Simulation summary

YMn2AlZr2N6 in Cm; DFT-r2SCAN; highest magnetic moment on any atom: 3.63 μB; net magnetization: 0.00 T; energetic preference for ferromagnetism over the lowest-lying alternative ordering: -205.6 meV per magnetic atom
FeRh3PdAl5 in P4mm; DFT-r2SCAN; highest magnetic moment on any atom: 1.31 μB; net magnetization: 0.00 T; absolute value of the spin polarization at EF: 0.00 %; energetic preference for ferromagnetism over the lowest-lying alternative ordering: -129.9 meV per magnetic atom
MgMn2MoO6 in Pna21; r2SCAN+U; highest magnetic moment on any atom: 4.11 μB; energetic preference for ferromagnetism over the lowest-lying alternative ordering: -27 meV per magnetic atom
Cu3MnInSnO6 in C2, no. 5; r2SCAN+U (remark: the magnetic order is undecided); highest magnetic moment on any atom: 4.28 μB; net magnetization: 0.00 T; energetic preference for ferromagnetism over the lowest-lying alternative ordering: -1 meV per magnetic atom
RbFeSiO4 in P21/c; r2SCAN+U; highest magnetic moment on any atom: 3.79 μB; net magnetization: 0.00 T; energetic preference for ferromagnetism over the lowest-lying alternative ordering: -9 meV per magnetic atom
Ba2FeN2 in C2/m; DFT-r2SCAN; highest magnetic moment on any atom: 2.47 μB; net magnetization: 0.00 T; energetic preference for ferromagnetism over the lowest-lying alternative ordering: -309.9 meV per magnetic atom
NaCaNi2Ti8N12 in Pmma, no. 51; DFT-r2SCAN (remark: the magnetic order is undecided); highest magnetic moment on any atom: 0.72 μB; net magnetization: 0.00 T; absolute value of the spin polarization at EF: 0.00 %; energetic preference for ferromagnetism over the lowest-lying alternative ordering: -1 meV per magnetic atom
HfCuAg2 in P4/nmm, no. 129; DFT-r2SCAN (remark: the magnetic order is undecided); highest magnetic moment on any atom: 0.13 μB; net magnetization: 0.02 T; absolute value of the spin polarization at EF: 3 %
Mn3CP in Cmcm, no. 63; r2SCAN+rVV10; highest magnetic moment on any atom: 2.53 μB; net magnetization: 0.00 T; absolute value of the spin polarization at EF: 0.00 %; energetic preference for ferromagnetism over the lowest-lying alternative ordering: -12.9 meV per magnetic atom
CuMoO4 in P2_1, no. 4; r2SCAN+U; highest magnetic moment on any atom: 0.70 μB; net magnetization: 0.00 T; energetic preference for ferromagnetism over the lowest-lying alternative ordering: -1 meV per magnetic atom
YMo4N5 in C2/m; DFT-r2SCAN (remark: the magnetic order is undecided); highest magnetic moment on any atom: 0.27 μB; net magnetization: 0.00 T; absolute value of the spin polarization at EF: 0.00 %; energetic preference for ferromagnetism over the lowest-lying alternative ordering: -1 meV per magnetic atom
Ni4Bi2S in P-1; r2SCAN+rVV10 (remark: the magnetic order is undecided); highest magnetic moment on any atom: 0.78 μB; net magnetization: 0.11 T; absolute value of the spin polarization at EF: 36 %; energetic preference for ferromagnetism over the lowest-lying alternative ordering: 0.0 meV per magnetic atom
CuNi4Se5 in Pnma, no. 62; r2SCAN+rVV10; highest magnetic moment on any atom: 1.05 μB; net magnetization: 0.00 T; absolute value of the spin polarization at EF: 0.00 %
LaTiAs2 in R-3m, no. 166; r2SCAN+rVV10 (remark: the magnetic order is undecided); highest magnetic moment on any atom: 0.31 μB; net magnetization: 0.00 T; absolute value of the spin polarization at EF: 0.00 %; energetic preference for ferromagnetism over the lowest-lying alternative ordering: -3 meV per magnetic atom
Y2Cr2S5 in R-3m, no. 166; r2SCAN+rVV10 (remark: the magnetic order is undecided); highest magnetic moment on any atom: 3.16 μB; net magnetization: 0.00 T; absolute value of the spin polarization at EF: 0.00 %; energetic preference for ferromagnetism over the lowest-lying alternative ordering: -1 meV per magnetic atom
MgMn7O12 in Pa-3, no. 205; r2SCAN+U; highest magnetic moment on any atom: 3.35 μB; net magnetization: 1.51 T; energetic preference for ferromagnetism over the lowest-lying alternative ordering: 7.7 meV per magnetic atom